First-principles data

HSE06 ΔSCF on r2SCAN+rVV10 geometries predicts that a C atom (in a molecule with no bond to the surface; bonded to O and Co; one of 6 alike) of intact adsorbed dicobalt hexacarbonyl tert-butylacetylene on amorphous SiO2 with 4.1 Si-CH3 per nm² (coverage 0.69 per nm²) (remark: not checked against measurements; one small patch, and a learned potential made the glass; less sure, as electrons probably drifted into a level that the hole pulls down) has a core-level C 1s binding-energy shift (relative to C bonded to O and Co in gaseous CCTBA) of -0.84 eV.
DFT (r2SCAN) predicts that an In atom (bonded to 6 O; 2.79 Å from the defect) at interstitial H (charge +1; as a hydroxyl; nearest metals In at 2.7 Å, Zn at 2.8 Å, In at 2.8 Å, In at 3.1 Å and In at 3.1 Å) in amorphous InGaZnO4 (cooled at 270 K/ps) (remark: such values missed their lab check, which had only other elements; a learned potential made the glass; includes a lasting rearrangement of the glass) has a ¹¹⁵In NMR quadrupolar coupling parameter C_Q of -141 MHz and a quadrupolar asymmetry of 0.42.
HSE06 ΔSCF on r2SCAN+rVV10 geometries gives a C atom (in C12H27HfO3; bonded to 3 H and C; one of 9 alike) of the adsorbed product of the step O-H* + Hf(OtBu)4 → O-Hf(OtBu)3* + tBuOH on hydroxylated α-Al2O3(0001), with 15.3 bridging OH per nm² (coverage 0.73 per nm²) (remark: not checked against measurements; the product may have lower forms) a core-level C 1s binding-energy shift (relative to C bonded to 3 H and C in gaseous Hf(OtBu)4) of -1.35 eV.
PBEsol + non-self-consistent spin-orbit coupling on rescaled r2SCAN geometries predicts that a freestanding (110) thin film (t = 1.09 nm) of Ir (iridium) [#225] (slab of 8 atomic layers, ordered O adlayer (9.5 atoms/nm²) on the top surface, 300 K, transport along [001]) (remark: not checked against measurements) has a ballistic conductance per unit width of 14.4 G₀/nm, a G_ballistic/A of 1.03 ×10¹⁵ S/m², a ballistic conductance per unit area normalised by its bulk value of 0.527 and a σ/σ_bulk (same constant τ) of 0.228.
DFT (r2SCAN) gives a hydroxyl's O at interstitial H (charge +1) in indium zinc oxide (amorphous, 1 In per 1 Zn) (remark: such values missed their lab check; a learned potential made the glass; some sites aren't minima in HSE06; most sites include a lasting rearrangement of the glass) a site-averaged magnitude of C_Q for ¹⁷O coordinated to 1 In and 2 Zn (3 sites) of 5.65 MHz and a size of the quadrupole coupling C_Q of ¹⁷O (mean over the 3 sites where it's bonded to 3 Zn) of 3.80 MHz.
LC-ωPBE-D3(BJ)/SMD//B3LYP-D4 with no outer waters predicts that the aqueous-phase ligand substitution step [SiO2(OH)2]²⁻ + C2H5NO2 ⇄ [SiO(C2H3NO2)(OH)2]²⁻ + H2O (ligand, in any protonation state: acetohydroxamate) (remark: not checked against measurements, and ωB97M-V/SMD's mean absolute error on binding constants is 8.1 log units) has a log K_eq at 25 °C of 3.3.
r2SCAN + T-matrix and Boltzmann transport gives Ag_Mg in rocksalt magnesium oxide (q = -1, defect density 1×10²⁰ cm⁻³, without phonon-carrier scattering) (remark: this method missed its lab check on dopants that give free carriers) a κ_L (300 K, defect mass perturbation only) of 44.0 W/mK.
detailed balance with unit sticking on r2SCAN+rVV10//rev-vdW-DF2 gives N(CH3)3 adsorbed on Al-terminated Al3Ta(110) (remark: the same calculation in rev-vdW-DF2 missed its lab check on binding energies) a log10 of the desorption rate constant in s⁻¹ at 200 °C of 5.2, a log10 of the desorption rate constant in s⁻¹ at 300 °C of 7.2 and a log10 of the desorption rate constant in s⁻¹ at 400 °C of 8.5.